Simulation summary

model 2 of SiO$_2$ on polar 4H-SiC surfaces, C atom (bonded to 4 Si at 1.88 to 1.90 Å; 6.4 Å into the 4H-SiC from the interface at the Si face (0001) of 4H-SiC) in a stack
functional: PBEsol ΔSCF on HSE06 geometries
remark: atoms' shifts narrowly missed their lab check; one small model of the interface
ΔBE(C 1s) vs. the 4H-SiC interior mean: -0.01 eV
C 1s BE shift excluding final-state screening, referenced to the mean line in the interior of the 4H-SiC: -0.01 eV
C 1s final-state shift vs. the mean BE inside the 4H-SiC: 0.00 eV

α-quartz SiO$_2$ (No. 154), (C$_\text{Si}$–P$_\text{Si}$) defect complex, charge +1, atom: C with 3 O at 1.28 to 1.29 Å, part of the defect
functional: r2SCAN ΔSCF
remark: such values missed their lab check
C 1s core-level binding energy shift relative to substitutional C on the Si site in charge state 0: 0.95 eV
initial-state term of ΔE$_B$(C 1s) (reference: C on the Si site, defect charge 0): 1.07 eV
core-hole screening contribution to the C 1s binding-energy shift with respect to substitutional C_Si with charge 0: -0.12 eV

Si, (As$_\text{Si}$–C$_\text{Si}$) defect complex, charge -1, atom: C with 3 Si at 1.87 to 1.88 Å, part of the defect
functional: r2SCAN ΔSCF
remark: such values missed their lab check; one k-point can split like atoms by about 0.3 eV
C 1s core-level binding energy shift relative to substitutional C on the Si site in charge state 0: -2.20 eV
initial-state term of ΔE$_B$(C 1s) (reference: C on the Si site, defect charge 0): -1.92 eV
core-hole screening contribution to the C 1s binding-energy shift with respect to substitutional C_Si with charge 0: -0.28 eV

clean Rh(111), C atom (bonded to 3 H and Al) of intact adsorbed AlMe3, surface coverage 1.01 nm⁻²
functional: PBEsol ΔSCF on r2SCAN+rVV10 geometries
remark: not checked against measurements
C 1s core-level shift (CLS) referenced to C coordinated by 3 H and Al in the free AlMe3 molecule, aligned to the vacuum level by adding the adsorbate-free surface's work function: -0.98 eV

hydroxylated monoclinic HfO2(-111), with 2.3 terminal OH and 2.3 bridging OH per nm², C atom (in C8H13HfO; bonded to 3 H and O) of the adsorbed product of the step O-H* + Hf(MeCp)2Me(OMe) → O-Hf(MeCp)Me(OMe)* + MeCpH, coverage 0.76 per nm²
functional: r2SCAN ΔSCF on r2SCAN+rVV10 geometries
remark: not checked against measurements; the product may have lower forms
core-level C 1s binding-energy shift (relative to C bonded to 3 H and O in gaseous Hf(MeCp)2Me(OMe)): -0.38 eV
initial-state part of the C 1s shift (relative to C bonded to 3 H and O in gaseous Hf(MeCp)2Me(OMe)): 0.69 eV
final-state (screening) part of the C 1s shift (relative to C bonded to 3 H and O in gaseous Hf(MeCp)2Me(OMe)): -1.07 eV

hydroxylated (0001) surface of α-Al$_2$O$_3$ with a bridging OH density of 15.3 nm⁻², C atom (in C6H17HfN2O; bonded to 3 H and C; one of 2 alike) of the adsorbed product of the step O-Hf(NEtMe)3* + H2O → O-Hf(NEtMe)2(OH)* + HNEtMe (earlier: Hf(NEtMe)4 binds at O-H and loses NEtMe as HNEtMe), surface coverage 0.73 nm⁻²
functional: PBEsol ΔSCF on r2SCAN+rVV10 geometries
remark: not checked against measurements; the product may have lower forms
C 1s core-level shift vs. C bound to 3 H and another C in gas-phase TEMAH: -1.33 eV

amorphous Si$_3$N$_4$ with areal densities of 4.3 × 10¹⁴ NH$_2$/cm² and 4.3 × 10¹⁴ NH/cm², C atom (bonded to 3 H and N; C-N 1.45 Å; one of 7 alike) of intact adsorbed Zr(NMe2)4, surface coverage 0.86 nm⁻²
functional: r2SCAN ΔSCF on r2SCAN+rVV10 geometries
remark: not checked against measurements; one small patch, and a learned potential made the glass; the surface is metastable, as it has a lower form; partly dissociated, with a bond stretched by over 18%; a bond of the surface opens
C 1s XPS chemical shift referenced to carbon bonded to 3 H and N in gaseous tetrakis(dimethylamido)zirconium(IV): -0.67 eV
initial-state C 1s binding-energy shift vs. C bound to 3 H and N in Zr(NMe2)4(g): 0.22 eV
final-state (screening) part of the C 1s shift (relative to C bonded to 3 H and N in gaseous Zr(NMe2)4): -0.89 eV

amorphous InGaZnO4 with 6.9 OH per nm², C atom (in C3H8AlO2; bonded to 3 H and C; one of 2 alike) of the adsorbed product of the step O-AlMe(OiPr)* + H2O → O-Al(OH)(OiPr)* + CH4 (earlier: AlMe2(OiPr) monomer binds at O-H and loses Me as CH4), coverage 0.86 per nm²
functional: HSE06 ΔSCF on r2SCAN+rVV10 geometries
remark: not checked against measurements; one small patch, and a learned potential made the glass; the surface is metastable, as it has a lower form; the product may have lower forms
chemical shift of the C 1s binding energy against C with 3 H and one C as neighbours in the free AlMe2(OiPr) molecule: -0.49 eV

clean Ir(111), C atom (bonded to 2 H and 2 C; C-C 1.51 to 1.52 Å) of intact adsorbed BuSH, surface coverage 0.98 nm⁻²
functional: PBEsol ΔSCF on r2SCAN+rVV10 geometries
remark: not checked against measurements
core-level C 1s binding-energy shift (relative to C bonded to 2 H and 2 C in gaseous BuSH, 1.52 and 1.53 Å from its heavy neighbours, after adding the adsorbate-free surface's work function): -0.78 eV

CuAu-I ordered InGaAs2 (P-4m2), C on As's site next to C on As's site, In and Ga in alternate (001) planes (the real alloy is mostly random), charge +2, atom: C with 1 C at 1.26 Å and 1 Ga at 2.09 Å, part of the defect
functional: HSE06 ΔSCF on r2SCAN geometries
remark: such values missed their lab check; one k-point can split like atoms by about 0.3 eV
C 1s core-level binding energy shift relative to substitutional C on the As site in charge state -1: 1.64 eV

clean CoSi$_2$(111) with the surface stacking sequence Si/Co/Si, C atom (in C4H12NSi; bonded to 3 H and C; one of 2 alike) of reacted SiH3(NEt2) (split into C4H12NSi (on Co and Si) and H (on Co and Si)), surface coverage 0.91 nm⁻²
functional: RPBE ΔSCF on r2SCAN+rVV10 geometries
remark: not checked against measurements; other products may be lower
core-level C 1s binding-energy shift (relative to C bonded to 3 H and C in gaseous SiH3(NEt2), after adding the adsorbate-free surface's work function): -0.65 eV

clean W(110), C atom (in CO; bonded to O, and to 2 W of the surface) of reacted CoCp(CO)2 (split into C6H5CoO (on W) and CO (on W)), surface coverage 0.88 nm⁻²
functional: RPBE ΔSCF on r2SCAN+rVV10 geometries
remark: not checked against measurements; other products may be lower
C 1s core-level shift relative to C bonded to O and Co in gas-phase CoCp(CO)2, after adding the work function of the adsorbate-free surface: -2.80 eV

bare TiN(100), C atom (in C4F5; bonded to 2 C, and to Ti of the surface) of reacted hexafluorobutadiene (split into C4F5 (on Ti) and F (on Ti)), coverage 0.86 per nm²
functional: r2SCAN ΔSCF on r2SCAN+rVV10 geometries
remark: not checked against measurements; other products may be lower
core-level C 1s binding-energy shift (relative to C bonded to 2 C and F in gaseous C4F6, after adding the adsorbate-free surface's work function): -7.27 eV
initial-state part of the C 1s shift (relative to C bonded to 2 C and F in gaseous C4F6, after adding the adsorbate-free surface's work function): -4.59 eV
final-state (screening) part of the C 1s shift (relative to C bonded to 2 C and F in gaseous C4F6, after adding the adsorbate-free surface's work function): -2.68 eV

bare Mo(110), C atom (bonded to H, 2 C and Mo, and to Mo of the surface; C-C 1.44 to 1.48 Å, C-Mo 2.40 Å, C-surface Mo 2.55 Å; one of 2 alike) of intact adsorbed Mo(C6H6)2, coverage 0.89 per nm²
functional: PBEsol ΔSCF on r2SCAN+rVV10 geometries
remark: not checked against measurements; partly dissociated, with a bond stretched by over 18%; at best metastable, as a reacted form is lower
core-level C 1s binding-energy shift (relative to C bonded to H, 2 C and Mo in gaseous Mo(C6H6)2, after adding the adsorbate-free surface's work function): -0.76 eV

4H-SiC (No. 186), (B$_\text{Si}$–V$_\text{C}$) defect complex, 4H polytype, charge +1, on the C site with 4 Si at 1.88 to 1.90 Å and the Si site with 4 C at 1.89 to 1.90 Å, atom: C with 1 B at 1.64 Å and 3 Si at 1.91 to 1.92 Å, 1.6 Å from the defect
functional: HSE06 ΔSCF on r2SCAN geometries
remark: such values missed their lab check
C 1s core-level shift relative to the same site in the perfect crystal: 0.50 eV
C 1s XPS chemical shift vs. the mean of all carbon sites in the defect-free crystal: 0.53 eV

clean Ru(0001), C atom (in C3H9Si; bonded to 3 H and Si) of reacted SiHMe3 (split into C3H9Si (on Ru) and H (on Ru)), surface coverage 0.99 nm⁻²
functional: r2SCAN ΔSCF on r2SCAN+rVV10 geometries
remark: not checked against measurements; other products may be lower
core-level C 1s binding-energy shift (relative to C bonded to 3 H and Si in gaseous SiHMe3, after adding the adsorbate-free surface's work function): -1.30 eV
initial-state part of the C 1s shift (relative to C bonded to 3 H and Si in gaseous SiHMe3, after adding the adsorbate-free surface's work function): 0.89 eV
final-state (screening) part of the C 1s shift (relative to C bonded to 3 H and Si in gaseous SiHMe3, after adding the adsorbate-free surface's work function): -2.19 eV